DFT results

Gd3Ni6In2 in Im-3m by r2SCAN (remark: the magnetic order is undecided) → net magnetization 2.01 μ_B/atom
CaSc2O4 in Cmcm by HSEsol → net magnetization 0.00 μ_B/atom
LiMgAu in P3m1 by r2SCAN → net magnetization 0.00 μ_B/atom
orthorhombic Ca4PtZn3 in Pmm2, No. 25 by r2SCAN → net magnetization 0.00 μ_B/atom
orthorhombic CaMgGeO4 in Pnma, No. 62 by HSE06 → net magnetization 0.00 μ_B/atom
hexagonal TiTa2AlC2 in P6_3/mmc, No. 194 by r2SCAN → net magnetization 0.00 μ_B/atom
Au3In20CrSe32 in Fmm2 by r2SCAN+rVV10 (remark: the magnetic order is undecided) → net magnetization 0.00 μ_B/atom
monoclinic ErCu2ScTe4 in P2/m, No. 10 by r2SCAN+rVV10 (remark: 4f moments left out) → net magnetization 0.00 μ_B/atom
triclinic Co5Te4O11Cl4 in P-1, No. 2 by r2SCAN+U+rVV10 (remark: the magnetic order is undecided) → net magnetization 0.12 μ_B/atom
Ni31Ir in I4/mmm by r2SCAN → net magnetization 0.73 μ_B/atom
monoclinic BaCuSiTe3 in Pc, No. 7 by r2SCAN+rVV10 → net magnetization 0.00 μ_B/atom
tetragonal Y3Sb2Te in I4/mmm, No. 139 by r2SCAN → net magnetization 0.00 μ_B/atom
beta-Li3Sb by r2SCAN → net magnetization 0.00 μ_B/atom
orthorhombic Tb2In3Pb3 in Pmmm, No. 47 by r2SCAN+rVV10 (remark: 4f moments left out) → net magnetization 0.00 μ_B/atom
monoclinic Cu10Hg3Zn2Ge5S20 in C2, No. 5 by r2SCAN → net magnetization 0.00 μ_B/atom
monoclinic CsSbCl4 in C2/m, No. 12 by vdW-DF3-opt2 → net magnetization 0.00 μ_B/atom
orthorhombic Sr2Bi2Se5 in Pnma, No. 62 by r2SCAN+rVV10 → net magnetization 0.00 μ_B/atom
Mg2CdSe3 in P63mc by r2SCAN+rVV10 → net magnetization 0.00 μ_B/atom
monoclinic Ni7Cu3 in C2/m, No. 12 by r2SCAN → net magnetization 0.40 μ_B/atom [experiment: Cu0.3Ni0.7 (alloy): saturation moment per atom 0.17 μB (150 K, 23.4 nm thick film, at 4.5 kOe, polarized neutron reflectometry)]
BaNiSi2 in Cmcm by r2SCAN → net magnetization 0.00 μ_B/atom
orthorhombic NdTe5 in Pnma, No. 62 by r2SCAN+D4 (remark: 4f moments left out) → net magnetization 0.00 μ_B/atom
monoclinic Ti8ON3 in C2/m, No. 12 by PBEsol → net magnetization 0.00 μ_B/atom
orthorhombic PtCdSi in Pnma, No. 62 by r2SCAN → net magnetization 0.00 μ_B/atom
Ba5Ga4Se10 in C2 by r2SCAN → net magnetization 0.00 μ_B/atom
cubic In26GaP27 in F-43m, No. 216 by r2SCAN+rVV10 → net magnetization 0.00 μ_B/atom
orthorhombic ThNi5Si3 in Pnma, No. 62 by r2SCAN → net magnetization 0.00 μ_B/atom
tetragonal W2N in I4_1/amd, No. 141 by r2SCAN+rVV10 → net magnetization 0.00 μ_B/atom
trigonal Ca2Bi2Te5 in P-3m1, No. 164 by rev-vdW-DF2 → net magnetization 0.00 μ_B/atom
Mg3In2Se6 in R-3m by r2SCAN+rVV10 → net magnetization 0.00 μ_B/atom
GeSb2S4 in R3m by vdW-DF-cx → net magnetization 0.00 μ_B/atom
orthorhombic Cu8Cd3PdSn4Te8Se8 in Imm2, No. 44 by r2SCAN+rVV10 → net magnetization 0.00 μ_B/atom
orthorhombic BaBi2O5 in Cmcm, No. 63 by r2SCAN → net magnetization 0.00 μ_B/atom